Calculations on W₆PtAl [#200] with LDA (remark: doubtful: it includes the strain energy of another functional's geometry) yield an energy of formation of -0.06 eV/atom.
With GGA-PBEsol, we obtain for HfZr₂Ru₄Ge₄ [#71] an energy of formation of -0.60 eV/atom.
Calculations on Sc₄RhPt₂Ga [#166] with GGA-PBEsol yield an energy of formation of -1.01 eV/atom.
Calculations on Nb₂Co₅NiAl₄ [#139] with r2SCAN+rVV10 yield an energy of formation of -0.39 eV/atom.
With mBEEF, we obtain for EuHg [#166] (remark: doubtful: it includes the strain energy of another functional's geometry) an energy of formation of -0.48 eV/atom.
With PET-OMat-S (machine-learned potential), we obtain for CoFe₅ [#38] an energy of formation of 0.06 eV/atom.
Calculations on In₅GaSb₆ [#21] with GGA-PBEsol yield an energy of formation of -0.08 eV/atom.
With r²SCAN, we obtain for NiPtF6 [R-3] an energy of formation of -1.83 eV/atom.
Calculations on Ti₃NbSe₈ [#164] with r2SCAN+rVV10 yield an energy of formation of -1.22 eV/atom.
With SevenNet-l3i5 (machine-learned potential), we obtain for HfNbO₄ [#119] an energy of formation of -2.93 eV/atom.
With LDA, we obtain for C₅H₄Br₂OS₂ [#15] (remark: doubtful: it includes the strain energy of another functional's geometry) an energy of formation of -0.24 eV/atom.
With MS-B86bl, we obtain for V₃W₅ [#229] (remark: doubtful: it includes the strain energy of another functional's geometry) an energy of formation of -0.11 eV/atom.
With BEEF-vdW, we obtain for SnSSe [#12] (remark: doubtful: it includes the strain energy of another functional's geometry) an energy of formation of -0.36 eV/atom.
Calculations on CaGeAs₂ [#122] with OFR2 yield an energy of formation of -0.52 eV/atom.
With GGA-PBEsol, we obtain for Fe₇Pb₇F₃₄ [#12] (remark: not the ground state) an energy of formation of -2.22 eV/atom.
With RPA@r2SCAN, we obtain for LN-type ZnTiO₃ (remark: doubtful: it includes the strain energy of another functional's geometry) an energy of formation of -2.60 eV/atom. As measured, ZnTiO3 (R-3) has a formation enthalpy of -309.1 kcal/mol (298 K).
Calculations on Ge₃Si₄C₃ [#160] with PET-MAD-S 1.6 (machine-learned potential) yield an energy of formation of 0.47 eV/atom.
Calculations on Hf₃Cr₂In₃ [#71] (spins ferromagnetic) with optB88-vdW (remark: doubtful: it includes the strain energy of another functional's geometry) yield an energy of formation of 0.10 eV/atom.
With GGA-PBEsol, we obtain for SrPtO3 [Imma] an energy of formation of -1.55 eV/atom.
Calculations on ordered Mn₂FeIn₀.₅Ga₀.₅ [#47] with r²SCAN (remark: doubtful: it includes the strain energy of another functional's geometry) yield an energy of formation of 0.11 eV/atom.
With r²SCAN, we obtain for Ti3Ru [Fm-3m] an energy of formation of -0.37 eV/atom.
With GGA-PBEsol, we obtain for Cu₄PbGeS₄Se₂ [#8] an energy of formation of -0.27 eV/atom.
With OFR2, we obtain for Ca3Ta2O3S4 [P63] an energy of formation of -2.20 eV/atom.
Calculations on SrCuSi2 [Cmcm] with GGA-PBEsol yield an energy of formation of -0.41 eV/atom.